aqueous cleavage of the Si-O bond of Si(CH2NH2)(OH)2-OSiH3 (a cluster model of a low-k film or a silane's monolayer) by HF2⁻, 3 further explicit waters, etchant at 1 mol/L, associative path; ωB97M-V/SMD//B3LYP-D4 (remark: this method missed its lab check); electronic energy change on forming the reactant complex from the isolated reactants -113.5 kJ mol⁻¹; electronic energy of TS1 (Si–F bond formation) relative to the isolated reactants -89.8 kJ mol⁻¹; electronic energy of the intermediate adduct with respect to the isolated reactants -112.1 kJ mol⁻¹; electronic energy of the second saddle point (Si-O breaking) relative to the separated-reactant asymptote -67.1 kJ mol⁻¹; electronic energy of the exit-channel complex relative to the separated-reactant asymptote -95.2 kJ mol⁻¹
aqueous SiH₃-GeH₃ + HF reaction (Si–Ge cleavage, SiGe cluster model), 3 further explicit waters, etchant at 1 mol/L, associative path; ωB97M-V/SMD//B3LYP-D4 (remark: this method missed its lab check); electronic energy change on forming the reactant complex from the isolated reactants -16.2 kJ mol⁻¹; E_elec rel. to isolated reactants (TS1, Si-F formation, 2 × H transfer) 32.7 kJ mol⁻¹; electronic energy of the intermediate adduct with respect to the isolated reactants 28.3 kJ mol⁻¹; electronic energy of the second transition state (Si–Ge bond breaking with 2 hydrogen transfers) with respect to the isolated reactants 56.8 kJ mol⁻¹; electronic energy of the exit-channel complex relative to the separated-reactant asymptote -89.0 kJ mol⁻¹
aqueous cleavage of the Si-Si bond of Si(BH3⁻)(SiH3)(OH)-SiH3 (a cluster model of silicon with boron) by OH⁻, 3 further explicit waters, etchant at 1 mol/L, associative path; ωB97M-V/SMD//B3LYP-D4 (remark: this method missed its lab check; continuum solvation is poor at so high a charge); electronic energy change on forming the reactant complex from the isolated reactants -51.6 kJ mol⁻¹; electronic energy of TS1 (Si–O bond formation) relative to the isolated reactants 1.5 kJ mol⁻¹; electronic energy of the first intermediate (adduct) relative to the separated reactants -11.1 kJ mol⁻¹; electronic energy of transition state 2, where the silicon–silicon bond breaks, relative to infinitely separated reactants -8.7 kJ mol⁻¹; ΔE_elec of INT2 (bond broken, new group on the center) vs. separated reactants -53.5 kJ mol⁻¹; electronic energy of the hydrogen-transfer transition state (TS3) referenced to the infinitely separated reactants -26.4 kJ mol⁻¹
aqueous cleavage of the Si-O bond of Si(CH3)3-OSi(OH)3 (a cluster model of a silylated oxide or low-k film) by H3PO4 with H3O⁺, 3 further explicit waters, etchant at 1 mol/L, its parts already together, direct path with no adduct; ωB97M-V/SMD//B3LYP-D4 (remark: this method missed its lab check); electronic energy change on forming the reactant complex from the isolated reactants -55.8 kJ mol⁻¹; electronic energy of the transition state relative to the separated reactants (Si-O forms, Si-O breaks and 2 H transfers) 26.7 kJ/mol; electronic energy of the exit-channel complex relative to the separated-reactant asymptote -54.0 kJ mol⁻¹
Sn–O bond cleavage in Sn(OH)₃-OSn(OH)₃ (a cluster model of SnO₂) by OH⁻ in aqueous solution, 1 further explicit water, etchant at 1 mol/L, hydrolysis; ωB97M-V/SMD//B3LYP-D4 (remark: this method missed its lab check; includes the metal's uptake of water; the metal may hold too few waters; with so few waters the separated reactants lie too high, so the etchant seems too reactive; forms with a further bridge, which can be much lower, were left out); electronic energy change on forming the reactant complex from the isolated reactants -209.0 kJ mol⁻¹; electronic energy of the Sn–O bond-breaking TS with respect to the isolated reactants -162.9 kJ mol⁻¹; electronic energy of the exit-channel complex relative to the separated-reactant asymptote -162.1 kJ mol⁻¹
aqueous Si(OSiH₃)(OH)₂-OSiH₃ + NH₃ reaction (Si–O cleavage, SiO₂ cluster model), 3 further explicit waters, etchant at 1 mol/L, associative path; ωB97M-V/SMD//B3LYP-D4 (remark: this method missed its lab check); electronic energy change on forming the reactant complex from the isolated reactants -52.8 kJ mol⁻¹; electronic energy of TS1 (Si–N bond formation) relative to the isolated reactants -21.2 kJ mol⁻¹; electronic energy of the first intermediate (adduct) relative to the separated reactants -43.2 kJ mol⁻¹; electronic energy of TS2 (Si–O bond formation) relative to separated reactants -0.5 kJ mol⁻¹; relative electronic energy of the second intermediate (adduct, separated reactants set to zero) -8.0 kJ mol⁻¹; TS3 electronic energy relative to the sum of the isolated reactant energies (3-fold H transfer) 37.9 kJ mol⁻¹
the aqueous cleavage of the Si-O bond of Si(OH)3-OSiH3 (a cluster model of SiO2) by HF with acetic acid, 3 further explicit waters, etchant at 1 mol/L, its parts already together, associative path; ωB97M-V/SMD//B3LYP-D4 (remark: this method missed its lab check); electronic energy change on forming the reactant complex from the isolated reactants -44.9 kJ mol⁻¹; electronic energy of TS1 (Si–F bond formation) relative to the isolated reactants -24.0 kJ mol⁻¹; electronic energy of the first intermediate (adduct) relative to the separated reactants -41.9 kJ mol⁻¹; electronic energy of TS2 (H transfer) relative to the separated reactants -40.2 kJ mol⁻¹; TS3 electronic energy relative to the sum of the isolated reactant energies (2-fold H transfer) -17.0 kJ mol⁻¹; electronic energy of the third intermediate (an adduct) with respect to the isolated reactants -38.7 kJ mol⁻¹
hydrolytic Si–N scission by liquid H2O in a Si(NH₂)₃-N(SiH₃)₂ cluster representing silicon nitride, 3 further explicit waters, in pure water, associative path; ωB97M-V/SMD//B3LYP-D4 (remark: this method missed its lab check); electronic energy change on forming the reactant complex from the isolated reactants -36.1 kJ mol⁻¹; electronic energy of TS1 (Si–O bond formation) relative to the isolated reactants 32.5 kJ mol⁻¹; electronic energy of the first intermediate (adduct) relative to the separated reactants -64.2 kJ mol⁻¹; electronic energy of TS2 (H transfer) relative to the separated reactants 4.3 kJ mol⁻¹; relative electronic energy of the second intermediate (adduct, separated reactants set to zero) 0.6 kJ mol⁻¹; E_elec(TS3, Si–N cleavage) − ΣE_elec(isolated reactants) 13.8 kJ mol⁻¹
the aqueous cleavage of the Si-O bond of Si(CH3)3-OSi(OH)3 (a cluster model of a silylated oxide or low-k film) by water (helped by H3PO4), 3 further explicit waters, etchant at 1 mol/L, direct path with no adduct; ωB97M-V/SMD//B3LYP-D4 (remark: this method missed its lab check); electronic energy change on forming the reactant complex from the isolated reactants -46.8 kJ mol⁻¹; electronic energy of the transition state relative to the separated reactants (Si-O forms, Si-O breaks and 2 H transfers) 19.9 kJ/mol; electronic energy of the exit-channel complex relative to the separated-reactant asymptote -40.5 kJ mol⁻¹
Si–N bond-breaking reaction between HF₂⁻ and a cluster mimicking silicon nitride (Si(NH₂)(OH)₂-N(SiH₃)₂) under aqueous conditions, 3 further explicit waters, etchant at 1 mol/L, associative path; ωB97M-V/SMD//B3LYP-D4 (remark: this method missed its lab check); electronic energy change on forming the reactant complex from the isolated reactants -70.7 kJ mol⁻¹; electronic energy of TS1 (Si–F bond formation) relative to the isolated reactants -38.6 kJ mol⁻¹; electronic energy of the first intermediate (adduct) relative to the separated reactants -97.0 kJ mol⁻¹; electronic energy of TS2 (Si–F bond formation) relative to separated reactants -68.0 kJ mol⁻¹; relative electronic energy of the second intermediate (adduct, separated reactants set to zero) -108.3 kJ mol⁻¹; electronic energy of the hydrogen-transfer transition state (TS3) referenced to the infinitely separated reactants -49.9 kJ mol⁻¹
cleavage of the Si–N bond of the silicon nitride cluster model Si(NH₂)₂(OH)-NHSiH₃ by H₃PO₄ in aqueous solution, 3 further explicit waters, etchant at 1 mol/L, associative path; ωB97M-V/SMD//B3LYP-D4 (remark: this method missed its lab check); electronic energy change on forming the reactant complex from the isolated reactants -83.0 kJ mol⁻¹; E_elec rel. to isolated reactants (TS1, Si-O formation, 3 × H transfer) -72.9 kJ mol⁻¹; electronic energy of the first intermediate (adduct) relative to the separated reactants -123.5 kJ mol⁻¹; electronic energy of TS2 (H transfer) relative to the separated reactants -84.1 kJ mol⁻¹; relative electronic energy of the second intermediate (adduct, separated reactants set to zero) -128.2 kJ mol⁻¹; E_elec(TS3, Si–N cleavage) − ΣE_elec(isolated reactants) -97.2 kJ mol⁻¹
reaction of the OH⁻ ion with Ge(SiH₃)₂(OH)-H (a cluster model of SiGe) in water that breaks the Ge-H bond, 3 further explicit waters, etchant at 1 mol/L, associative path; ωB97M-V/SMD//B3LYP-D4 (remark: this method missed its lab check); electronic energy change on forming the reactant complex from the isolated reactants -49.1 kJ mol⁻¹; TS1 electronic energy relative to infinitely separated reactants (Ge-O bond forming, H transferring) -23.7 kJ mol⁻¹; electronic energy of the first intermediate (adduct) relative to the separated reactants -40.7 kJ mol⁻¹; ΔE_elec of INT2 (bond broken, new group on the center) vs. separated reactants 28.8 kJ mol⁻¹; electronic energy of the hydrogen-transfer transition state (TS3) referenced to the infinitely separated reactants 36.9 kJ mol⁻¹; electronic energy of the exit-channel complex relative to the separated-reactant asymptote -37.5 kJ mol⁻¹
aqueous In(OH)₂(H₂O)-NH₂ + H₃PO₄ reaction (In–N cleavage, InN cluster model), 3 further explicit waters, etchant at 1 mol/L, a path on which the metal first binds the new group; ωB97M-V/SMD//B3LYP-D4 (remark: this method missed its lab check; includes the metal's uptake of water; the metal may hold too few waters); electronic energy change on forming the reactant complex from the isolated reactants -119.5 kJ mol⁻¹; electronic energy of TS1 (In–O bond formation) relative to the isolated reactants -117.2 kJ mol⁻¹; ΔEel of the intermediate vs. separated reactants (scissile bond intact, new non-aqua ligand on the metal) -162.2 kJ mol⁻¹; electronic energy of the second saddle point (In-N breaking) relative to the separated-reactant asymptote -99.8 kJ mol⁻¹; electronic energy of the exit-channel complex relative to the separated-reactant asymptote -133.8 kJ mol⁻¹
the aqueous cleavage of the Si-N bond of Si(NH2)3-NH2 (a cluster model of silicon nitride) by HF with HCl, 3 further explicit waters, etchant at 1 mol/L, its parts already together, associative path; ωB97M-V/SMD//B3LYP-D4 (remark: this method missed its lab check); electronic energy change on forming the reactant complex from the isolated reactants -119.0 kJ mol⁻¹; electronic energy of TS1 (Si–F bond formation) relative to the isolated reactants -108.1 kJ mol⁻¹; electronic energy of the first intermediate (adduct) relative to the separated reactants -213.1 kJ mol⁻¹; relative electronic energy of the second intermediate (adduct, separated reactants set to zero) -212.0 kJ mol⁻¹; electronic energy of the second saddle point (Si-N breaking) relative to the separated-reactant asymptote -146.4 kJ mol⁻¹; electronic energy of the exit-channel complex relative to the separated-reactant asymptote -244.6 kJ mol⁻¹
the aqueous cleavage of the Si-O bond of Si(CH2SiH3)(OH)2-OSiH3 (a cluster model of a low-k film or a silane's monolayer) by acid hydrolysis with H3O⁺, 3 further explicit waters, etchant at 1 mol/L, associative path; ωB97M-V/SMD//B3LYP-D4 (remark: this method missed its lab check; probably too high, as the hydronium must stay beside the bond); electronic energy change on forming the reactant complex from the isolated reactants -36.9 kJ mol⁻¹; TS1 electronic energy relative to infinitely separated reactants (Si-O bond forming, H transferring) 33.4 kJ mol⁻¹; electronic energy of the intermediate adduct with respect to the isolated reactants 14.4 kJ mol⁻¹; electronic energy ΔEel of the second TS (H transfer with rupture of the Si–O bond) referenced to the infinitely separated reactants 23.3 kJ mol⁻¹; electronic energy of the exit-channel complex relative to the separated-reactant asymptote -20.4 kJ mol⁻¹
the aqueous cleavage of the Si-F bond of Si(OH)3-F by water (helped by NH3), 3 further explicit waters, etchant at 1 mol/L, associative path; ωB97M-V/SMD//B3LYP-D4 (remark: this method missed its lab check); electronic energy change on forming the reactant complex from the isolated reactants -62.6 kJ mol⁻¹; electronic energy of TS1 (Si–O bond formation) relative to the isolated reactants -34.0 kJ mol⁻¹; electronic energy of the first intermediate (adduct) relative to the separated reactants -45.5 kJ mol⁻¹; electronic energy of TS2 (H transfer) relative to the separated reactants -41.9 kJ mol⁻¹; relative electronic energy of the second intermediate (adduct, separated reactants set to zero) -69.1 kJ mol⁻¹; E_elec(TS3, Si–F cleavage) − ΣE_elec(isolated reactants) -45.1 kJ mol⁻¹
aqueous cleavage of the Sn-O bond of Sn(OH)3-OSn(OH)3 (a cluster model of SnO2) by oxalic acid, 3 further explicit waters, etchant at 1 mol/L, a path on which the metal first binds the new group; ωB97M-V/SMD//B3LYP-D4 (remark: this method missed its lab check; includes the metal's uptake of water; the metal may hold too few waters; forms with a further bridge, which can be much lower, were left out); electronic energy change on forming the reactant complex from the isolated reactants -125.7 kJ mol⁻¹; TS1 electronic energy relative to infinitely separated reactants (Sn-O bond forming, H transferring) -113.4 kJ mol⁻¹; electronic energy of intermediate I1 (bond retained, non-aqua ligand newly attached to the metal) measured from the separated-reactant limit -159.6 kJ mol⁻¹; electronic energy of TS2 (H transfer) relative to the separated reactants -143.6 kJ mol⁻¹; electronic energy of the second reaction intermediate referenced to the free reactants (before bond cleavage, metal bearing a new non-water ligand) -158.0 kJ mol⁻¹; third-transition-state electronic energy ΔE measured from the isolated reactants (Sn–O bond making) -155.7 kJ mol⁻¹
the aqueous cleavage of the Ga-P bond of GaCl2(H2O)-PH2 (a cluster model of GaP) by acid hydrolysis with H3O⁺, 3 further explicit waters, etchant at 1 mol/L, hydrolysis; ωB97M-V/SMD//B3LYP-D4 (remark: this method missed its lab check; includes the metal's uptake of water; the metal may hold too few waters); electronic energy change on forming the reactant complex from the isolated reactants -47.0 kJ mol⁻¹; electronic energy of the first transition state relative to the separated reactants (H transfer) 2.7 kJ/mol; electronic energy of the intermediate relative to the separated reactants (with the bond whole and no new group other than water on the metal) -47.1 kJ/mol; electronic energy of the second saddle point (Ga-P breaking) relative to the separated-reactant asymptote -39.3 kJ mol⁻¹; electronic energy of the exit-channel complex relative to the separated-reactant asymptote -49.4 kJ mol⁻¹
the aqueous cleavage of the Si-Ge bond of SiH2(OH)-GeH3 (a cluster model of SiGe) by HF, 3 further explicit waters, etchant at 1 mol/L, associative path; ωB97M-V/SMD//B3LYP-D4 (remark: this method missed its lab check); electronic energy change on forming the reactant complex from the isolated reactants -29.8 kJ mol⁻¹; E_elec rel. to isolated reactants (TS1, Si-F formation, 2 × H transfer) 0.0 kJ mol⁻¹; electronic energy of the first intermediate (adduct) relative to the separated reactants -4.5 kJ mol⁻¹; electronic energy of the second saddle point (Si-Ge breaking) relative to the separated-reactant asymptote 13.1 kJ mol⁻¹; ΔE_elec of INT2 (bond broken, new group on the center) vs. separated reactants -0.6 kJ mol⁻¹; TS3 electronic energy relative to the sum of the isolated reactant energies (2-fold H transfer) 11.8 kJ mol⁻¹
aqueous HO₂⁻ etch step that breaks the Si-O bond of the SiO₂ model cluster Si(OSiH₃)(OH)₂-OSiH₃ but not the etchant's O-O bond, 3 further explicit waters, etchant at 1 mol/L, associative path; ωB97M-V/SMD//B3LYP-D4 (remark: this method missed its lab check); electronic energy change on forming the reactant complex from the isolated reactants -85.4 kJ mol⁻¹; electronic energy of TS1 (Si–O bond formation) relative to the isolated reactants -44.8 kJ mol⁻¹; electronic energy of the intermediate adduct with respect to the isolated reactants -75.8 kJ mol⁻¹; electronic energy of the second saddle point (Si-O breaking) relative to the separated-reactant asymptote -27.5 kJ mol⁻¹; electronic energy of the exit-channel complex relative to the separated-reactant asymptote -60.5 kJ mol⁻¹
aqueous scission of the silicon–nitrogen bond in Si(CH₃)₃-NHSiH₃ (a molecular model for SiCN) by HF in the presence of H₃O⁺, 3 further explicit waters, etchant at 1 mol/L, its parts already together, direct path with no adduct; ωB97M-V/SMD//B3LYP-D4 (remark: this method missed its lab check); electronic energy change on forming the reactant complex from the isolated reactants -72.3 kJ mol⁻¹; electronic energy of the transition state relative to the separated reactants (Si-F forms, Si-N breaks and H transfer) -50.1 kJ/mol; electronic energy of the exit-channel complex relative to the separated-reactant asymptote -131.6 kJ mol⁻¹
Si–N bond cleavage in Si(NH₂)₃-N(CH₃)SiH₃ (a cluster model of SiCN) by OH⁻ in aqueous solution, 3 further explicit waters, etchant at 1 mol/L, associative path; ωB97M-V/SMD//B3LYP-D4 (remark: this method missed its lab check); electronic energy change on forming the reactant complex from the isolated reactants -37.1 kJ mol⁻¹; electronic energy of TS1 (Si–O bond formation) relative to the isolated reactants -5.6 kJ mol⁻¹; electronic energy of the first intermediate (adduct) relative to the separated reactants -43.2 kJ mol⁻¹; electronic energy of TS2 (H transfer) relative to the separated reactants -32.1 kJ mol⁻¹; relative electronic energy of the second intermediate (adduct, separated reactants set to zero) -60.9 kJ mol⁻¹; electronic energy of the hydrogen-transfer transition state (TS3) referenced to the infinitely separated reactants -18.7 kJ mol⁻¹
cleavage of the Si–O bond in the Al silicate model cluster Si(OH)₃-OAl(OH)₂(H₂O) by aqueous H₃PO₄, 3 further explicit waters, etchant at 1 mol/L, associative path; ωB97M-V/SMD//B3LYP-D4 (remark: this method missed its lab check; includes the metal's uptake of water; the metal may hold too few waters; forms with a further bridge, which can be much lower, were left out); electronic energy change on forming the reactant complex from the isolated reactants -97.7 kJ mol⁻¹; E_elec rel. to isolated reactants (TS1, Si-O formation, 2 × H transfer) -30.8 kJ mol⁻¹; electronic energy of the first intermediate (adduct) relative to the separated reactants -58.5 kJ mol⁻¹; electronic energy of TS2 (H transfer) relative to the separated reactants -37.6 kJ mol⁻¹; relative electronic energy of the second intermediate (adduct, separated reactants set to zero) -47.0 kJ mol⁻¹; electronic energy of the third transition state relative to the separated reactants (Si-O breaks and 2 H transfers) -21.9 kJ/mol
aqueous cleavage of the Si-O bond of SiH-O at a corner of the cage Si4O6, whose other corners bear H (a cluster model of hydrogen silsesquioxane) by OH⁻, 3 further explicit waters, etchant at 1 mol/L, associative path; ωB97M-V/SMD//B3LYP-D4 (remark: this method missed its lab check); electronic energy change on forming the reactant complex from the isolated reactants -22.4 kJ mol⁻¹; electronic energy of the first intermediate (adduct) relative to the separated reactants -37.9 kJ mol⁻¹; electronic energy of the second saddle point (2 H transferred) relative to the separated-reactant asymptote -36.7 kJ mol⁻¹; relative electronic energy of the second intermediate (adduct, separated reactants set to zero) -108.6 kJ mol⁻¹; E_elec(TS3, Si–O cleavage) − ΣE_elec(isolated reactants) -100.7 kJ mol⁻¹; electronic energy of the exit-channel complex relative to the separated-reactant asymptote -159.6 kJ mol⁻¹
reaction in water in which the HO₂⁻ anion oxidizes the Si–H bond of Si(OH)F₂-H, 3 further explicit waters, etchant at 1 mol/L, multistep oxidation; ωB97M-V/SMD//B3LYP-D4 (remark: this method missed its lab check); electronic energy change on forming the reactant complex from the isolated reactants -89.6 kJ mol⁻¹; electronic energy of the intermediate adduct with respect to the isolated reactants -107.2 kJ mol⁻¹; electronic energy of the exit-channel complex relative to the separated-reactant asymptote -571.4 kJ mol⁻¹
In–O bond cleavage in the indium silicate cluster model [In(OH)₃–OSi(OH)₃]⁻ by aqueous HCl, 3 further explicit waters, etchant at 1 mol/L, its parts already together, a path on which the metal first binds the new group; ωB97M-V/SMD//B3LYP-D4 (remark: this method missed its lab check; includes the metal's uptake of water; the metal may hold too few waters; forms with a further bridge, which can be much lower, were left out); electronic energy change on forming the reactant complex from the isolated reactants -129.1 kJ mol⁻¹; electronic energy of TS1 (In–Cl bond formation) relative to the isolated reactants -122.5 kJ mol⁻¹; electronic energy of intermediate I1 (bond retained, non-aqua ligand newly attached to the metal) measured from the separated-reactant limit -149.4 kJ mol⁻¹; electronic energy of the second saddle point (2 H transferred) relative to the separated-reactant asymptote -104.6 kJ mol⁻¹; electronic energy of the second reaction intermediate referenced to the free reactants (before bond cleavage, metal bearing a new non-water ligand) -130.5 kJ mol⁻¹; E_elec(TS3, In–O cleavage) − ΣE_elec(isolated reactants) -124.6 kJ mol⁻¹
aqueous cleavage of the Si-Cl bond of Si(OSiH3)3-Cl (a cluster model of SiO2 with leftover Cl) by HF, 3 further explicit waters, etchant at 1 mol/L, direct path with no adduct; ωB97M-V/SMD//B3LYP-D4 (remark: this method missed its lab check); electronic energy change on forming the reactant complex from the isolated reactants -26.3 kJ mol⁻¹; electronic energy of the transition state relative to the separated reactants (Si-F forms, Si-Cl breaks and H transfer) -16.9 kJ/mol; electronic energy of the exit-channel complex relative to the separated-reactant asymptote -89.8 kJ mol⁻¹
aqueous cleavage of the Ga-N bond of [Ga(OH)3-NH2]⁻ (a cluster model of GaN in an alkali) by H2O2 (keeping its O-O bond), 3 further explicit waters, etchant at 1 mol/L, a path on which the metal first binds the new group; ωB97M-V/SMD//B3LYP-D4 (remark: this method missed its lab check; includes the metal's uptake of water; the metal may hold too few waters); electronic energy change on forming the reactant complex from the isolated reactants -104.1 kJ mol⁻¹; electronic energy of TS1 (Ga–O bond formation) relative to the isolated reactants -73.7 kJ mol⁻¹; ΔEel of the intermediate vs. separated reactants (scissile bond intact, new non-aqua ligand on the metal) -112.9 kJ mol⁻¹; electronic energy of the second saddle point (Ga-N breaking) relative to the separated-reactant asymptote -85.3 kJ mol⁻¹; electronic energy of the exit-channel complex relative to the separated-reactant asymptote -103.0 kJ mol⁻¹
oxidative attack by H₂O₂ on the Si–H bond of SiH₂F-H in water, 3 further explicit waters, etchant at 1 mol/L, multistep oxidation; ωB97M-V/SMD//B3LYP-D4 (remark: this method missed its lab check); electronic energy change on forming the reactant complex from the isolated reactants -23.2 kJ mol⁻¹; electronic energy of the first intermediate (adduct) relative to the separated reactants -28.2 kJ mol⁻¹; electronic energy of the second saddle point (2 H transferred) relative to the separated-reactant asymptote 3.1 kJ mol⁻¹; relative electronic energy of the second intermediate (adduct, separated reactants set to zero) -4.0 kJ mol⁻¹; electronic energy of the third transition state relative to the separated reactants (Si-O forms, H-O forms, Si-H breaks and O-O breaks) 55.6 kJ/mol; electronic energy of the exit-channel complex relative to the separated-reactant asymptote -479.3 kJ mol⁻¹
reaction of the F⁻ anion with Si(GeH₃)₂F–GeH₃ (model compound for SiGe) that cleaves the Si–Ge linkage in water, 3 further explicit waters, etchant at 1 mol/L, associative path; ωB97M-V/SMD//B3LYP-D4 (remark: this method missed its lab check); electronic energy change on forming the reactant complex from the isolated reactants -32.2 kJ mol⁻¹; electronic energy of the first intermediate (adduct) relative to the separated reactants -61.2 kJ mol⁻¹; electronic energy of the second saddle point (Si-Ge breaking) relative to the separated-reactant asymptote -20.7 kJ mol⁻¹; ΔE_elec of INT2 (bond broken, new group on the center) vs. separated reactants -23.4 kJ mol⁻¹; electronic energy of the third intermediate relative to the separated reactants (with the bond broken and a new group on the center) -22.1 kJ/mol; ΔE_elec(separated reactants → TS4, H transfer) -4.9 kJ mol⁻¹
oxidation by aqueous HO₂⁻ of the Si–H bond in silicon modeled as a Si(SiH₃)(OH)₂–H cluster, 3 further explicit waters, etchant at 1 mol/L, multistep oxidation; ωB97M-V/SMD//B3LYP-D4 (remark: this method missed its lab check); electronic energy change on forming the reactant complex from the isolated reactants -75.7 kJ mol⁻¹; electronic energy of TS1 (Si–O bond formation) relative to the isolated reactants -56.2 kJ mol⁻¹; electronic energy of the intermediate adduct with respect to the isolated reactants -73.3 kJ mol⁻¹; electronic energy of the second transition state relative to the separated reactants (H-O forms, Si-H breaks, O-O breaks and H transfer) -12.0 kJ/mol; electronic energy of the exit-channel complex relative to the separated-reactant asymptote -525.9 kJ mol⁻¹
Si–N bond-breaking reaction between OH⁻ and a cluster mimicking silicon nitride (SiF₃-N(SiH₃)₂) under aqueous conditions, 3 further explicit waters, etchant at 1 mol/L, associative path; ωB97M-V/SMD//B3LYP-D4 (remark: this method missed its lab check); electronic energy change on forming the reactant complex from the isolated reactants -26.0 kJ mol⁻¹; electronic energy of the first intermediate (adduct) relative to the separated reactants -165.2 kJ mol⁻¹; electronic energy of TS2 (Si–O bond formation) relative to separated reactants -122.6 kJ mol⁻¹; relative electronic energy of the second intermediate (adduct, separated reactants set to zero) -131.6 kJ mol⁻¹; electronic energy of the third transition state relative to the separated reactants (Si-N breaks and 2 H transfers) -71.6 kJ/mol; electronic energy of the exit-channel complex relative to the separated-reactant asymptote -179.3 kJ mol⁻¹